DFT results

r²SCAN with semicore states run on amorphous-phase In2O3, In atom (bonded to 6 O at 2.12 to 2.34 Å), pristine structure from quench run 3 (remark: such values missed their lab check, which had only other elements; a learned potential made the glass) finished: quadrupole coupling C_Q of ¹¹⁵In = 205 MHz
HSE06 on r²SCAN+rVV10 geometries run on layered hexagonal phase of Al0.75Sc0.25N with a boron cation fraction of 2.08%, constrained to stay flat, zero stress, one Al35Sc12BN48 special quasirandom structure (SQS) (remark: this method missed its lab check) finished: theoretical band gap (counting any defect levels) = 2.99 eV
HSE06 ΔSCF on r²SCAN+rVV10 geometries run on hydroxylated (001) surface of anatase TiO2 with 4.7 terminal OH groups per nm², S atom (bonded to H and C, and to Ti of the surface) of intact adsorbed EtSH, surface coverage 0.78 nm⁻² (remark: its lab check passed, but had no case like this; the real surface's full reconstruction is left out) finished: core-level S 2p3/2 binding energy (from the vacuum level of the adsorbate-free surface, calibrated to one measured line) = 169.04 eV
r²SCAN+rVV10 run on a single Cu adatom on one layer of pseudomorphic W on Mo(110) (remark: the added element's arrangement is assumed) finished: distance to the nearest W atom (at the easiest hop's saddle) = 2.48 Å, height above the clean surface's outermost atom (at the easiest hop's saddle) = 2.04 Å, Bader charge (at the easiest hop's saddle) = -0.16 e, magnitude of its Hirshfeld spin moment (at the easiest hop's saddle) = 0.00 μB
RPBE//rev-vdW-DF2 run on CH3CNCH3 adsorbed on the Ru(10-11) surface (remark: the same calculation in rev-vdW-DF2 missed its lab check) finished: formation energy (against CH4(g), NH3(g) and H2(g)) = 2.83 eV
r2SCAN run on amorphous InGaZnO4 quenched at 3 K/ps, O atom (bonded to 1 In, 2 Ga and 1 Zn; 2.76 Å from the defect) at an O vacancy holding two H (charge 0; as two H on metals; the missing O was bonded to 3 In and 1 Zn; nearest metals Zn at 1.9 Å, In at 2.2 Å, In at 2.2 Å, In at 2.3 Å and Ga at 3.1 Å) (remark: not checked against measurements; a learned potential made the glass; with the core hole its sign may differ) finished: initial-state O 1s binding-energy shift (relative to its element's mean in the defect-free film) = -0.09 eV, initial-state O 1s binding-energy shift (relative to the same atom without the defect) = 0.16 eV
harmonic transition-state theory on optB88-vdW//rev-vdW-DF2 run on reaction Ta(N(CH3)2)3(NH2)* → Ta(N(CH3)2)2(NH2)* + N(CH3)2* on N-terminated ε-TaN(10-11) (remark: the same calculation in rev-vdW-DF2 missed its lab check on barriers) finished: log10 of the forward rate constant in s⁻¹ (200 °C) = 8.3, log10 of the forward rate constant in s⁻¹ (300 °C) = 9.3, log10 of the forward rate constant in s⁻¹ (400 °C) = 10.0, log10 of the backward rate constant in s⁻¹ (300 °C, per site at unit coverages) = 1.7
HSE06 ΔSCF on r²SCAN+rVV10 geometries run on amorphous SiO2 with 4.1 OH per nm², Cl atom (bonded to Ta; Cl-Ta 2.33 Å; one of 4 alike) of intact adsorbed TaCl5, coverage 0.69 per nm² (remark: not checked against measurements; one small patch, and a learned potential made the glass; the surface is metastable, as it has a lower form) finished: core-level Cl 2p3/2 binding-energy shift (relative to Cl bonded to Ta in gaseous TaCl5, 2.27 Å from its heavy neighbour) = -1.73 eV